Task: estimate the HSE06 at r2SCAN's lattice result for a pair made of Al incorporated on the Hf sublattice and Si incorporated on the Hf sublattice in HfZrO₄ (Pc) (orthorhombic (polar), alternately stacked (001) planes of Hf and Zr, defect charge -1, C1 point symmetry).
Answer: mean Si–O distance (defect Si to 4 O neighbours) 1.654 angstrom

Task: estimate the HSE06 at r2SCAN's lattice result for Si on Ge's site next to Si on Ge's site in alpha-quartz GeO2 (P3121) (charge 0, C1 symmetry).
Answer: Si–O separation averaged over 4 neighbouring O atoms around the defect's other Si atom 1.621 angstrom and average distance between one of the two defect Si atoms and 4 neighboring O atoms 1.621 angstrom